Within r2SCAN+rVV10, Pt/W(110) (single adatom, 1.5% biaxial tensile strain) is found to have a nearest-neighbor W distance at the saddle point of the minimum-barrier hop of 2.46 Å, a height above the topmost atom of the clean surface at the saddle point of the lowest-barrier hop of 1.97 Å, a QTAIM (Bader) charge at the saddle point of the lowest-barrier hop of -0.78 e and an unsigned Hirshfeld spin moment of the adatom in the transition state for the easiest hop of 0.00 μ_B.